Relaxed structures from a DFT study of W at the Σ7 (321)[-111] symmetric tilt grain boundary in fcc Ir

They can include metastable forms and reference structures, such as a clean host or a free molecule. Learned potentials proposed many of the starting structures, and made any amorphous part.

A periodic cell (Ir143W), relaxed in r2SCAN with the first 24 atoms held:
144
Lattice="8.8796 -4.1531 0 2.2199 8.3061 0 0 0 25.2326" pbc="T T T"
Ir 6.044 -2.515 0.535
Ir 3.824 1.638 0.535
Ir 1.605 5.791 0.535
Ir 3.997 -0.877 0.887
Ir 1.778 3.276 0.887
Ir 8.437 3.276 0.887
Ir 1.645 0.376 1.403
Ir 8.305 0.376 1.403
Ir 6.084 4.529 1.403
Ir 8.294 -2.226 1.959
Ir 6.074 1.927 1.959
Ir 3.854 6.08 1.959
Ir 4.964 -2.226 23.273
Ir 2.744 1.927 23.273
Ir 9.404 1.927 23.273
Ir 4.974 0.376 23.83
Ir 2.755 4.529 23.83
Ir 9.414 4.529 23.83
Ir 7.328 -0.877 24.346
Ir 5.107 3.276 24.346
Ir 2.888 7.429 24.346
Ir 0.495 1.638 24.697
Ir 7.154 1.638 24.697
Ir 4.934 5.791 24.697
Ir 6.108 -0.741 2.47
Ir 3.89 3.415 2.478
Ir 10.549 3.413 2.473
Ir 3.876 0.733 2.976
Ir 1.658 4.885 2.974
Ir 8.319 4.884 2.976
Ir 1.656 2.214 3.473
Ir 8.317 2.214 3.47
Ir 6.097 6.37 3.47
Ir 1.671 -0.44 3.998
Ir 8.329 -0.445 3.999
Ir 6.113 3.707 3.998
Ir 8.328 -3.116 4.509
Ir 6.106 1.034 4.505
Ir 3.892 5.187 4.506
Ir 6.116 -1.639 5.04
Ir 3.893 2.51 5.046
Ir 10.557 2.515 5.045
Ir 1.675 3.998 5.524
Ir 8.336 3.987 5.548
Ir 3.89 -0.161 5.554
Ir 1.661 1.325 6.047
Ir 8.324 1.321 6.036
Ir 6.104 5.48 6.032
Ir 8.343 -1.335 6.589
Ir 6.119 2.822 6.584
Ir 3.9 6.954 6.562
Ir 6.108 0.157 7.068
Ir 3.884 4.301 7.071
Ir 10.555 4.311 7.067
Ir 6.094 -2.521 7.56
Ir 3.889 1.636 7.573
Ir 1.672 5.778 7.572
Ir 3.893 -1.031 8.116
Ir 1.678 3.099 8.146
Ir 8.341 3.112 8.111
Ir 8.334 0.44 8.618
Ir 6.132 4.61 8.607
Ir 1.667 0.462 8.658
Ir 6.12 1.931 9.147
Ir 3.901 6.079 9.136
Ir 8.364 -2.217 9.173
Ir 6.155 -0.751 9.638
Ir 3.891 3.415 9.646
Ir 10.562 3.426 9.631
Ir 3.886 0.752 10.133
Ir 8.333 4.894 10.137
Ir 1.666 4.88 10.153
W 1.723 2.186 10.727
Ir 8.361 2.226 10.655
Ir 6.143 6.38 10.65
Ir 1.684 -0.406 11.197
Ir 8.367 -0.375 11.208
Ir 6.138 3.783 11.197
Ir 8.222 -3.274 11.713
Ir 5.992 0.862 11.73
Ir 3.761 5.004 11.747
Ir 6.171 -1.645 12.079
Ir 3.989 2.517 12.101
Ir 10.607 2.513 12.082
Ir 7.265 2.512 13.149
Ir 9.471 -1.622 13.168
Ir 5.054 6.654 13.15
Ir 2.621 0.871 13.459
Ir 9.315 0.889 13.521
Ir 7.102 5.028 13.502
Ir 5.006 -0.37 14.01
Ir 2.786 3.775 14.017
Ir 9.453 3.767 14.028
Ir 7.22 -1.93 14.581
Ir 5.023 2.223 14.59
Ir 2.797 6.381 14.572
Ir 0.537 0.749 15.089
Ir 7.201 0.74 15.093
Ir 4.985 4.894 15.09
Ir 2.771 -0.724 15.58
Ir 9.435 -0.731 15.607
Ir 7.217 3.419 15.592
Ir 4.987 -2.216 16.095
Ir 2.776 1.935 16.081
Ir 9.435 1.935 16.097
Ir 4.981 0.442 16.616
Ir 2.767 4.597 16.614
Ir 9.422 4.598 16.618
Ir 7.206 -1.037 17.125
Ir 4.99 3.117 17.125
Ir 2.771 7.269 17.123
Ir 0.543 1.638 17.661
Ir 7.202 1.638 17.662
Ir 4.983 5.793 17.658
Ir 2.764 0.16 18.165
Ir 9.426 0.162 18.173
Ir 7.205 4.313 18.167
Ir 4.997 -1.327 18.653
Ir 2.778 2.825 18.651
Ir 9.438 2.827 18.655
Ir 7.2 -2.824 19.201
Ir 4.98 1.328 19.198
Ir 2.762 5.482 19.198
Ir 0.554 -0.159 19.683
Ir 7.213 -0.159 19.685
Ir 4.994 3.995 19.683
Ir 9.436 -1.638 20.191
Ir 7.216 2.517 20.19
Ir 4.996 6.669 20.189
Ir 2.769 1.038 20.727
Ir 9.428 1.038 20.729
Ir 7.209 5.191 20.728
Ir 4.994 -0.443 21.235
Ir 2.775 3.709 21.233
Ir 9.434 3.709 21.236
Ir 7.204 -1.935 21.761
Ir 4.984 2.218 21.76
Ir 2.764 6.371 21.761
Ir 0.545 0.732 22.258
Ir 7.204 0.734 22.258
Ir 4.984 4.887 22.257
Ir 2.777 -0.741 22.76
Ir 9.437 -0.741 22.761
Ir 7.216 3.412 22.761

A periodic cell (Ir143W), relaxed in r2SCAN with the first 24 atoms held:
144
Lattice="8.8796 -4.1531 0 2.2199 8.3061 0 0 0 25.2326" pbc="T T T"
Ir 6.044 -2.515 0.535
Ir 3.824 1.638 0.535
Ir 1.605 5.791 0.535
Ir 3.997 -0.877 0.887
Ir 1.778 3.276 0.887
Ir 8.437 3.276 0.887
Ir 1.645 0.376 1.403
Ir 8.305 0.376 1.403
Ir 6.084 4.529 1.403
Ir 8.294 -2.226 1.959
Ir 6.074 1.927 1.959
Ir 3.854 6.08 1.959
Ir 4.964 -2.226 23.273
Ir 2.744 1.927 23.273
Ir 9.404 1.927 23.273
Ir 4.974 0.376 23.83
Ir 2.755 4.529 23.83
Ir 9.414 4.529 23.83
Ir 7.328 -0.877 24.346
Ir 5.107 3.276 24.346
Ir 2.888 7.429 24.346
Ir 0.495 1.638 24.697
Ir 7.154 1.638 24.697
Ir 4.934 5.791 24.697
Ir 6.108 -0.741 2.47
Ir 3.889 3.415 2.469
Ir 10.548 3.413 2.471
Ir 3.879 0.731 2.975
Ir 1.658 4.889 2.975
Ir 8.317 4.886 2.976
Ir 1.662 2.22 3.473
Ir 8.318 2.22 3.474
Ir 6.097 6.371 3.473
Ir 1.668 -0.442 4
Ir 8.329 -0.443 4
Ir 6.109 3.712 3.996
Ir 8.327 -3.11 4.492
Ir 6.106 1.035 4.503
Ir 3.883 5.193 4.509
Ir 6.116 -1.639 5.046
Ir 3.897 2.517 5.04
Ir 10.552 2.518 5.045
Ir 1.671 3.981 5.538
Ir 3.892 -0.159 5.552
Ir 8.332 3.994 5.554
Ir 1.658 1.33 6.034
Ir 8.322 1.332 6.037
Ir 6.098 5.483 6.038
Ir 8.341 -1.326 6.587
Ir 6.103 2.823 6.564
Ir 3.897 6.982 6.581
Ir 6.111 0.16 7.068
Ir 3.883 4.319 7.066
Ir 10.548 4.309 7.086
Ir 6.104 -2.516 7.574
Ir 3.897 1.65 7.567
Ir 1.661 5.802 7.585
Ir 3.892 -1.038 8.113
Ir 1.669 3.116 8.112
Ir 8.342 3.121 8.123
Ir 1.657 0.44 8.62
Ir 8.326 0.469 8.615
Ir 6.126 4.586 8.615
Ir 6.124 1.939 9.146
Ir 3.875 6.101 9.141
Ir 8.344 -2.234 9.161
Ir 6.121 -0.732 9.65
Ir 3.903 3.426 9.637
W 10.571 3.436 9.691
Ir 3.891 0.751 10.13
Ir 1.667 4.906 10.13
Ir 8.335 4.895 10.131
Ir 1.701 2.217 10.659
Ir 8.375 2.226 10.655
Ir 6.107 6.392 10.667
Ir 1.703 -0.369 11.193
Ir 8.342 -0.378 11.207
Ir 6.134 3.778 11.203
Ir 3.775 5.03 11.724
Ir 8.175 -3.305 11.77
Ir 5.957 0.845 11.762
Ir 6.154 -1.653 12.084
Ir 3.946 2.515 12.078
Ir 10.623 2.49 12.114
Ir 9.513 -1.651 13.137
Ir 7.269 2.506 13.141
Ir 5.045 6.668 13.159
Ir 9.287 0.849 13.484
Ir 2.668 0.879 13.513
Ir 7.087 5.02 13.503
Ir 5.01 -0.386 14.027
Ir 2.796 3.788 14.016
Ir 9.446 3.769 14.026
Ir 7.249 -1.931 14.569
Ir 5.018 2.222 14.571
Ir 2.817 6.382 14.603
Ir 0.55 0.742 15.085
Ir 7.204 0.741 15.094
Ir 4.988 4.887 15.095
Ir 2.785 -0.733 15.598
Ir 9.441 -0.731 15.583
Ir 7.223 3.415 15.589
Ir 5.005 -2.222 16.088
Ir 2.781 1.938 16.095
Ir 9.444 1.931 16.088
Ir 4.989 0.441 16.617
Ir 2.768 4.595 16.616
Ir 9.431 4.595 16.614
Ir 7.217 -1.039 17.122
Ir 4.995 3.112 17.123
Ir 2.775 7.27 17.127
Ir 0.548 1.637 17.658
Ir 7.209 1.637 17.66
Ir 4.989 5.789 17.662
Ir 2.769 0.159 18.169
Ir 9.429 0.156 18.166
Ir 7.21 4.309 18.166
Ir 5.003 -1.33 18.651
Ir 2.782 2.824 18.653
Ir 9.442 2.825 18.653
Ir 7.205 -2.825 19.198
Ir 4.986 1.327 19.198
Ir 2.765 5.481 19.199
Ir 0.557 -0.159 19.685
Ir 7.218 -0.161 19.683
Ir 4.998 3.992 19.683
Ir 9.44 -1.639 20.189
Ir 7.22 2.514 20.19
Ir 5 6.668 20.19
Ir 2.772 1.037 20.729
Ir 9.432 1.037 20.727
Ir 7.212 5.19 20.726
Ir 4.997 -0.445 21.235
Ir 2.777 3.709 21.235
Ir 9.436 3.708 21.234
Ir 7.205 -1.936 21.761
Ir 4.986 2.217 21.76
Ir 2.766 6.37 21.76
Ir 0.546 0.733 22.258
Ir 7.206 0.732 22.257
Ir 4.987 4.886 22.257
Ir 2.778 -0.742 22.76
Ir 9.438 -0.741 22.76
Ir 7.217 3.412 22.761

A periodic cell (Ir143W), relaxed in r2SCAN with the first 24 atoms held:
144
Lattice="8.8796 -4.1531 0 2.2199 8.3061 0 0 0 25.2326" pbc="T T T"
Ir 6.044 -2.515 0.535
Ir 3.824 1.638 0.535
Ir 1.605 5.791 0.535
Ir 3.997 -0.877 0.887
Ir 1.778 3.276 0.887
Ir 8.437 3.276 0.887
Ir 1.645 0.376 1.403
Ir 8.305 0.376 1.403
Ir 6.084 4.529 1.403
Ir 8.294 -2.226 1.959
Ir 6.074 1.927 1.959
Ir 3.854 6.08 1.959
Ir 4.964 -2.226 23.273
Ir 2.744 1.927 23.273
Ir 9.404 1.927 23.273
Ir 4.974 0.376 23.83
Ir 2.755 4.529 23.83
Ir 9.414 4.529 23.83
Ir 7.328 -0.877 24.346
Ir 5.107 3.276 24.346
Ir 2.888 7.429 24.346
Ir 0.495 1.638 24.697
Ir 7.154 1.638 24.697
Ir 4.934 5.791 24.697
Ir 6.107 -0.742 2.474
Ir 3.888 3.41 2.471
Ir 10.548 3.415 2.47
Ir 3.878 0.731 2.976
Ir 1.667 4.884 2.977
Ir 8.319 4.887 2.978
Ir 1.654 2.215 3.475
Ir 8.315 2.218 3.47
Ir 6.095 6.372 3.472
Ir 1.664 -0.442 4.001
Ir 8.334 -0.432 3.971
Ir 6.111 3.708 3.997
Ir 8.32 -3.114 4.51
Ir 6.105 1.034 4.509
Ir 3.883 5.188 4.503
Ir 6.109 -1.64 5.046
Ir 3.889 2.513 5.048
Ir 10.546 2.498 5.03
Ir 8.331 3.993 5.548
Ir 3.889 -0.161 5.555
Ir 1.667 3.987 5.555
Ir 1.656 1.327 6.034
Ir 8.32 1.325 6.036
Ir 6.081 5.479 6.022
Ir 8.333 -1.335 6.6
Ir 6.119 2.824 6.586
Ir 3.892 6.978 6.583
Ir 6.101 0.16 7.07
Ir 3.898 4.322 7.061
Ir 10.542 4.324 7.075
Ir 6.122 -2.512 7.587
Ir 3.878 1.634 7.578
Ir 1.657 5.787 7.574
Ir 3.907 -1.05 8.111
Ir 1.651 3.106 8.122
Ir 8.325 3.133 8.108
Ir 1.645 0.444 8.618
Ir 8.323 0.435 8.622
Ir 6.105 4.598 8.62
W 8.331 -2.219 9.145
Ir 6.111 1.935 9.149
Ir 3.892 6.088 9.143
Ir 6.128 -0.75 9.647
Ir 3.89 3.423 9.64
Ir 10.542 3.423 9.627
Ir 3.864 0.758 10.141
Ir 8.331 4.9 10.139
Ir 1.659 4.877 10.164
Ir 1.677 2.216 10.661
Ir 8.355 2.226 10.657
Ir 6.135 6.377 10.658
Ir 1.697 -0.382 11.217
Ir 8.334 -0.401 11.194
Ir 6.118 3.767 11.223
Ir 8.278 -3.227 11.693
Ir 5.981 0.868 11.736
Ir 3.772 5.035 11.726
Ir 6.17 -1.646 12.092
Ir 3.959 2.522 12.092
Ir 10.606 2.535 12.074
Ir 7.287 2.503 13.147
Ir 9.511 -1.615 13.166
Ir 5.065 6.666 13.156
Ir 2.671 0.879 13.504
Ir 9.362 0.914 13.547
Ir 7.104 5.017 13.503
Ir 5.022 -0.376 14.026
Ir 2.808 3.776 14.03
Ir 9.453 3.758 14.035
Ir 7.255 -1.929 14.573
Ir 5.034 2.223 14.577
Ir 2.81 6.381 14.57
Ir 0.555 0.743 15.087
Ir 7.221 0.737 15.09
Ir 4.999 4.895 15.095
Ir 2.788 -0.734 15.594
Ir 9.45 -0.738 15.605
Ir 7.224 3.418 15.595
Ir 5.01 -2.219 16.091
Ir 2.79 1.933 16.091
Ir 9.447 1.934 16.103
Ir 5 0.444 16.618
Ir 2.78 4.596 16.62
Ir 9.437 4.599 16.616
Ir 7.222 -1.04 17.124
Ir 5.001 3.113 17.124
Ir 2.784 7.269 17.122
Ir 0.554 1.636 17.665
Ir 7.213 1.636 17.664
Ir 4.994 5.79 17.662
Ir 2.775 0.158 18.168
Ir 9.435 0.162 18.172
Ir 7.215 4.312 18.168
Ir 5.008 -1.329 18.653
Ir 2.787 2.824 18.654
Ir 9.447 2.825 18.652
Ir 7.21 -2.826 19.201
Ir 4.99 1.327 19.2
Ir 2.771 5.481 19.2
Ir 0.562 -0.161 19.684
Ir 7.222 -0.16 19.685
Ir 5.002 3.993 19.684
Ir 9.443 -1.639 20.192
Ir 7.224 2.515 20.192
Ir 5.003 6.668 20.192
Ir 2.775 1.037 20.728
Ir 9.435 1.038 20.729
Ir 7.215 5.19 20.729
Ir 4.999 -0.444 21.235
Ir 2.78 3.708 21.235
Ir 9.439 3.709 21.238
Ir 7.207 -1.936 21.762
Ir 4.988 2.217 21.762
Ir 2.768 6.371 21.763
Ir 0.549 0.732 22.258
Ir 7.207 0.733 22.257
Ir 4.987 4.886 22.258
Ir 2.779 -0.741 22.761
Ir 9.439 -0.742 22.76
Ir 7.219 3.412 22.761

A periodic cell (Ir143W), relaxed in r2SCAN with the first 24 atoms held:
144
Lattice="8.8796 -4.1531 0 2.2199 8.3061 0 0 0 25.2326" pbc="T T T"
Ir 6.044 -2.515 0.535
Ir 3.824 1.638 0.535
Ir 1.605 5.791 0.535
Ir 3.997 -0.877 0.887
Ir 1.778 3.276 0.887
Ir 8.437 3.276 0.887
Ir 1.645 0.376 1.403
Ir 8.305 0.376 1.403
Ir 6.084 4.529 1.403
Ir 8.294 -2.226 1.959
Ir 6.074 1.927 1.959
Ir 3.854 6.08 1.959
Ir 4.964 -2.226 23.273
Ir 2.744 1.927 23.273
Ir 9.404 1.927 23.273
Ir 4.974 0.376 23.83
Ir 2.755 4.529 23.83
Ir 9.414 4.529 23.83
Ir 7.328 -0.877 24.346
Ir 5.107 3.276 24.346
Ir 2.888 7.429 24.346
Ir 0.495 1.638 24.697
Ir 7.154 1.638 24.697
Ir 4.934 5.791 24.697
Ir 6.109 -0.739 2.47
Ir 3.888 3.415 2.47
Ir 10.547 3.413 2.472
Ir 3.877 0.733 2.974
Ir 1.659 4.885 2.977
Ir 8.315 4.887 2.974
Ir 1.657 2.22 3.471
Ir 8.316 2.219 3.469
Ir 6.096 6.375 3.478
Ir 1.667 -0.442 3.999
Ir 8.33 -0.441 3.996
Ir 6.107 3.714 3.998
Ir 8.323 -3.113 4.501
Ir 6.104 1.04 4.502
Ir 3.884 5.189 4.509
Ir 6.114 -1.637 5.042
Ir 3.893 2.52 5.04
Ir 10.551 2.518 5.04
Ir 8.331 3.994 5.546
Ir 3.897 -0.156 5.551
Ir 1.673 3.995 5.555
Ir 1.658 1.333 6.035
Ir 8.32 1.331 6.03
Ir 6.097 5.481 6.037
Ir 8.34 -1.329 6.577
Ir 6.114 2.827 6.581
Ir 3.899 6.986 6.569
Ir 6.105 0.162 7.061
Ir 3.881 4.315 7.079
Ir 10.546 4.315 7.062
Ir 6.102 -2.516 7.571
Ir 3.877 1.625 7.558
Ir 1.667 5.794 7.572
Ir 3.89 -1.042 8.109
Ir 1.678 3.126 8.12
Ir 8.331 3.117 8.108
Ir 8.313 0.445 8.599
Ir 1.671 0.452 8.618
Ir 6.102 4.595 8.623
Ir 8.345 -2.214 9.139
Ir 6.11 1.941 9.139
Ir 3.911 6.1 9.168
Ir 6.13 -0.725 9.627
Ir 10.559 3.425 9.633
Ir 3.903 3.462 9.681
Ir 3.892 0.742 10.131
Ir 8.322 4.898 10.142
Ir 1.698 4.911 10.165
Ir 8.359 2.222 10.641
Ir 1.712 2.237 10.678
Ir 6.133 6.379 10.658
Ir 1.686 -0.37 11.203
Ir 8.366 -0.377 11.204
Ir 6.115 3.794 11.207
Ir 8.224 -3.245 11.708
Ir 6.026 0.882 11.704
W 3.693 4.967 11.87
Ir 6.173 -1.63 12.07
Ir 3.964 2.46 12.101
Ir 10.571 2.548 12.068
Ir 7.279 2.521 13.146
Ir 5.073 6.675 13.123
Ir 9.484 -1.633 13.16
Ir 2.643 0.882 13.538
Ir 9.334 0.888 13.516
Ir 7.116 5.04 13.501
Ir 5.033 -0.367 14.011
Ir 2.791 3.748 14.025
Ir 9.453 3.781 14.031
Ir 2.805 6.366 14.53
Ir 7.238 -1.927 14.574
Ir 5.026 2.219 14.583
Ir 0.543 0.739 15.104
Ir 7.219 0.742 15.085
Ir 4.989 4.893 15.074
Ir 2.782 -0.74 15.591
Ir 9.438 -0.741 15.603
Ir 7.22 3.42 15.59
Ir 4.998 -2.22 16.089
Ir 2.779 1.913 16.118
Ir 9.444 1.933 16.086
Ir 4.994 0.44 16.614
Ir 2.771 4.591 16.61
Ir 9.429 4.595 16.622
Ir 7.212 -1.041 17.125
Ir 4.995 3.116 17.122
Ir 2.778 7.258 17.12
Ir 0.548 1.633 17.666
Ir 7.209 1.637 17.658
Ir 4.985 5.785 17.656
Ir 2.77 0.149 18.174
Ir 9.431 0.159 18.166
Ir 7.208 4.311 18.167
Ir 5.003 -1.331 18.651
Ir 2.782 2.825 18.655
Ir 9.442 2.822 18.65
Ir 7.204 -2.827 19.2
Ir 4.987 1.327 19.197
Ir 2.765 5.479 19.199
Ir 0.557 -0.164 19.684
Ir 7.217 -0.16 19.682
Ir 4.996 3.991 19.686
Ir 9.438 -1.638 20.191
Ir 7.219 2.514 20.189
Ir 5 6.666 20.188
Ir 2.772 1.036 20.726
Ir 9.432 1.036 20.728
Ir 7.21 5.19 20.729
Ir 4.997 -0.445 21.235
Ir 2.777 3.708 21.238
Ir 9.436 3.708 21.235
Ir 7.206 -1.936 21.761
Ir 4.985 2.216 21.761
Ir 2.765 6.369 21.76
Ir 0.546 0.732 22.256
Ir 7.206 0.733 22.257
Ir 4.986 4.885 22.258
Ir 2.778 -0.743 22.759
Ir 9.438 -0.741 22.761
Ir 7.218 3.411 22.76

A periodic cell (Ir143W), relaxed in r2SCAN with the first 24 atoms held:
144
Lattice="8.8796 -4.1531 0 2.2199 8.3061 0 0 0 25.2326" pbc="T T T"
Ir 6.044 -2.515 0.535
Ir 3.824 1.638 0.535
Ir 1.605 5.791 0.535
Ir 3.997 -0.877 0.887
Ir 1.778 3.276 0.887
Ir 8.437 3.276 0.887
Ir 1.645 0.376 1.403
Ir 8.305 0.376 1.403
Ir 6.084 4.529 1.403
Ir 8.294 -2.226 1.959
Ir 6.074 1.927 1.959
Ir 3.854 6.08 1.959
Ir 4.964 -2.226 23.273
Ir 2.744 1.927 23.273
Ir 9.404 1.927 23.273
Ir 4.974 0.376 23.83
Ir 2.755 4.529 23.83
Ir 9.414 4.529 23.83
Ir 7.328 -0.877 24.346
Ir 5.107 3.276 24.346
Ir 2.888 7.429 24.346
Ir 0.495 1.638 24.697
Ir 7.154 1.638 24.697
Ir 4.934 5.791 24.697
Ir 6.109 -0.742 2.47
Ir 3.888 3.411 2.474
Ir 10.547 3.412 2.472
Ir 3.878 0.731 2.976
Ir 1.658 4.88 2.978
Ir 8.317 4.883 2.977
Ir 1.656 2.216 3.471
Ir 8.315 2.215 3.473
Ir 6.096 6.368 3.473
Ir 1.674 -0.444 4.002
Ir 8.331 -0.443 4
Ir 6.11 3.708 3.999
Ir 8.324 -3.118 4.506
Ir 6.104 1.035 4.503
Ir 3.88 5.187 4.51
Ir 6.114 -1.644 5.041
Ir 3.891 2.514 5.046
Ir 10.554 2.523 5.014
Ir 3.894 -0.165 5.549
Ir 1.67 3.995 5.558
Ir 8.334 3.984 5.553
Ir 1.656 1.314 6.027
Ir 8.321 1.322 6.043
Ir 6.095 5.475 6.038
Ir 8.339 -1.334 6.579
Ir 6.118 2.819 6.588
Ir 3.893 6.968 6.588
Ir 6.091 0.151 7.054
Ir 3.886 4.301 7.067
Ir 10.548 4.303 7.071
Ir 6.106 -2.522 7.574
Ir 3.879 1.63 7.572
Ir 1.664 5.77 7.614
Ir 3.908 -1.032 8.103
Ir 1.669 3.129 8.131
Ir 8.333 3.111 8.113
Ir 1.67 0.442 8.617
Ir 8.339 0.447 8.628
Ir 6.105 4.588 8.623
Ir 8.333 -2.208 9.136
Ir 6.134 1.92 9.142
Ir 3.884 6.07 9.14
Ir 6.117 -0.735 9.641
Ir 3.885 3.414 9.647
Ir 10.565 3.398 9.648
Ir 3.889 0.736 10.137
Ir 8.322 4.89 10.139
W 1.674 4.913 10.19
Ir 1.683 2.224 10.668
Ir 8.359 2.222 10.663
Ir 6.134 6.373 10.655
Ir 1.701 -0.41 11.204
Ir 8.367 -0.385 11.211
Ir 6.116 3.781 11.217
Ir 8.222 -3.25 11.705
Ir 5.998 0.86 11.73
Ir 3.769 5 11.741
Ir 6.16 -1.656 12.085
Ir 3.949 2.497 12.081
Ir 10.641 2.548 12.108
Ir 7.276 2.515 13.147
Ir 9.5 -1.643 13.164
Ir 5.054 6.682 13.157
Ir 2.662 0.884 13.515
Ir 9.33 0.878 13.493
Ir 7.088 5.027 13.499
Ir 5.017 -0.375 14.022
Ir 2.798 3.775 14.024
Ir 9.438 3.785 14.034
Ir 7.244 -1.922 14.578
Ir 5.026 2.227 14.574
Ir 2.806 6.383 14.579
Ir 0.545 0.742 15.093
Ir 7.214 0.744 15.085
Ir 4.987 4.899 15.091
Ir 2.781 -0.73 15.598
Ir 9.44 -0.727 15.593
Ir 7.213 3.425 15.591
Ir 5.002 -2.215 16.091
Ir 2.782 1.937 16.094
Ir 9.441 1.94 16.086
Ir 4.992 0.447 16.616
Ir 2.768 4.597 16.617
Ir 9.429 4.601 16.618
Ir 7.215 -1.033 17.123
Ir 4.995 3.118 17.124
Ir 2.775 7.269 17.125
Ir 0.548 1.641 17.661
Ir 7.208 1.641 17.659
Ir 4.987 5.793 17.662
Ir 2.77 0.161 18.168
Ir 9.429 0.163 18.169
Ir 7.209 4.315 18.167
Ir 5.003 -1.326 18.652
Ir 2.781 2.826 18.653
Ir 9.442 2.827 18.652
Ir 7.204 -2.823 19.198
Ir 4.985 1.33 19.198
Ir 2.765 5.482 19.199
Ir 0.558 -0.157 19.684
Ir 7.217 -0.157 19.684
Ir 4.997 3.995 19.684
Ir 9.439 -1.637 20.191
Ir 7.219 2.517 20.19
Ir 4.999 6.67 20.191
Ir 2.772 1.039 20.728
Ir 9.432 1.039 20.728
Ir 7.212 5.192 20.727
Ir 4.996 -0.443 21.235
Ir 2.776 3.71 21.235
Ir 9.437 3.71 21.234
Ir 7.205 -1.934 21.761
Ir 4.985 2.218 21.761
Ir 2.765 6.372 21.762
Ir 0.546 0.734 22.257
Ir 7.206 0.734 22.257
Ir 4.986 4.887 22.257
Ir 2.777 -0.741 22.761
Ir 9.437 -0.741 22.761
Ir 7.218 3.412 22.76

A periodic cell (Ir143W), relaxed in r2SCAN with the first 24 atoms held:
144
Lattice="8.8796 -4.1531 0 2.2199 8.3061 0 0 0 25.2326" pbc="T T T"
Ir 6.044 -2.515 0.535
Ir 3.824 1.638 0.535
Ir 1.605 5.791 0.535
Ir 3.997 -0.877 0.887
Ir 1.778 3.276 0.887
Ir 8.437 3.276 0.887
Ir 1.645 0.376 1.403
Ir 8.305 0.376 1.403
Ir 6.084 4.529 1.403
Ir 8.294 -2.226 1.959
Ir 6.074 1.927 1.959
Ir 3.854 6.08 1.959
Ir 4.964 -2.226 23.273
Ir 2.744 1.927 23.273
Ir 9.404 1.927 23.273
Ir 4.974 0.376 23.83
Ir 2.755 4.529 23.83
Ir 9.414 4.529 23.83
Ir 7.328 -0.877 24.346
Ir 5.107 3.276 24.346
Ir 2.888 7.429 24.346
Ir 0.495 1.638 24.697
Ir 7.154 1.638 24.697
Ir 4.934 5.791 24.697
Ir 6.108 -0.741 2.471
Ir 3.889 3.413 2.47
Ir 10.549 3.412 2.473
Ir 3.879 0.731 2.974
Ir 1.659 4.886 2.974
Ir 8.316 4.884 2.974
Ir 1.658 2.217 3.468
Ir 8.317 2.216 3.471
Ir 6.095 6.37 3.47
Ir 1.671 -0.44 4
Ir 8.33 -0.444 3.996
Ir 6.109 3.71 3.996
Ir 8.324 -3.119 4.505
Ir 6.106 1.036 4.504
Ir 3.885 5.189 4.503
Ir 6.112 -1.642 5.039
Ir 3.893 2.514 5.038
Ir 10.553 2.51 5.041
Ir 3.892 -0.165 5.546
Ir 1.672 3.993 5.545
Ir 8.33 3.989 5.549
Ir 1.666 1.329 6.035
Ir 8.321 1.327 6.036
Ir 6.1 5.478 6.031
Ir 8.337 -1.331 6.575
Ir 6.12 2.82 6.575
Ir 3.897 6.974 6.583
Ir 10.55 4.314 7.044
Ir 6.109 0.15 7.06
Ir 3.884 4.31 7.064
Ir 6.108 -2.522 7.571
Ir 3.885 1.629 7.562
Ir 1.662 5.785 7.575
Ir 3.894 -1.045 8.112
Ir 1.672 3.093 8.093
Ir 8.331 3.105 8.118
Ir 1.67 0.436 8.619
Ir 8.337 0.44 8.618
Ir 6.109 4.588 8.616
Ir 8.346 -2.226 9.142
Ir 6.101 1.923 9.113
Ir 3.897 6.081 9.129
Ir 6.124 -0.737 9.637
Ir 3.895 3.417 9.634
Ir 10.549 3.417 9.656
Ir 3.904 0.749 10.137
Ir 8.337 4.889 10.138
Ir 1.671 4.901 10.159
Ir 1.703 2.218 10.656
Ir 8.379 2.221 10.693
Ir 6.136 6.366 10.665
Ir 1.69 -0.397 11.205
Ir 8.351 -0.381 11.198
Ir 6.162 3.739 11.195
Ir 8.199 -3.306 11.735
Ir 6.007 0.886 11.72
Ir 3.804 5.052 11.701
Ir 6.168 -1.634 12.078
Ir 3.959 2.526 12.073
W 10.646 2.506 12.136
Ir 9.503 -1.657 13.144
Ir 7.274 2.532 13.166
Ir 5.055 6.687 13.164
Ir 2.679 0.899 13.516
Ir 9.269 0.854 13.454
Ir 7.106 5.049 13.519
Ir 5.023 -0.373 14.021
Ir 2.79 3.793 14.006
Ir 9.448 3.783 14.022
Ir 7.249 -1.92 14.567
Ir 5.017 2.238 14.569
Ir 2.829 6.386 14.605
Ir 0.551 0.747 15.095
Ir 7.193 0.763 15.117
Ir 4.989 4.901 15.094
Ir 2.784 -0.723 15.602
Ir 9.439 -0.72 15.584
Ir 7.22 3.424 15.604
Ir 5.005 -2.213 16.092
Ir 2.781 1.947 16.09
Ir 9.445 1.938 16.093
Ir 4.988 0.452 16.619
Ir 2.765 4.594 16.62
Ir 9.434 4.604 16.629
Ir 7.215 -1.031 17.121
Ir 4.993 3.121 17.126
Ir 2.772 7.279 17.136
Ir 0.55 1.647 17.661
Ir 7.21 1.645 17.667
Ir 4.988 5.796 17.664
Ir 2.772 0.168 18.17
Ir 9.43 0.163 18.168
Ir 7.21 4.319 18.173
Ir 5.002 -1.323 18.653
Ir 2.783 2.829 18.657
Ir 9.442 2.83 18.655
Ir 7.205 -2.819 19.201
Ir 4.986 1.333 19.202
Ir 2.766 5.486 19.2
Ir 0.556 -0.153 19.689
Ir 7.218 -0.156 19.685
Ir 4.998 3.999 19.686
Ir 9.439 -1.634 20.193
Ir 7.219 2.519 20.194
Ir 5 6.673 20.192
Ir 2.772 1.042 20.729
Ir 9.432 1.041 20.728
Ir 7.211 5.195 20.729
Ir 4.996 -0.44 21.237
Ir 2.777 3.713 21.237
Ir 9.435 3.712 21.236
Ir 7.206 -1.934 21.76
Ir 4.986 2.22 21.762
Ir 2.766 6.373 21.762
Ir 0.547 0.735 22.259
Ir 7.206 0.734 22.258
Ir 4.987 4.889 22.258
Ir 2.778 -0.739 22.761
Ir 9.438 -0.74 22.762
Ir 7.218 3.413 22.762
